First-principles data

gas-phase reaction Cu(dmp) → Cu + dmp, dmp: 3-dimethylaminopropyl by CCSD(T)//PBE0-D3(BJ) (remark: not checked against measurements; the program warned about an electronic state) => bond dissociation enthalpy at 298 K 277.3 kJ/mol
gas-phase reaction V(SiH3)Cl3 → VCl3 + SiH3 by CCSD(T)//PBE0-D3(BJ) (remark: not checked against measurements; the program warned about an electronic state) => bond dissociation enthalpy at 298 K 150.5 kJ/mol